| Formula | Space group | System | Method | Remark | Result |
|---|---|---|---|---|---|
| RuSi | Pm-3m, no. 221 | vacancy-mediated Ti diffusion, Si sublattice, paired with V_Si, rich limits at the elemental references or the onset of spontaneous vacancy formation, other compounds not considered | DFT-r2SCAN | this method missed its lab check; diffusion in real samples may be far faster | diffusion activation energy at the equilibrium vacancy concentration under Ru-rich conditions 4.04 eV; diffusion activation energy at the equilibrium vacancy concentration under Si-rich conditions 4.31 eV |
| Ti3SiC2 | P63/mmc | Zn migration by the vacancy mechanism, on Si's site, paired with a vacancy of Si | DFT-r2SCAN | this method missed its lab check; diffusion in real samples may be far faster | activation energy of diffusion with equilibrium vacancies, referenced to bulk Si 2.89 eV |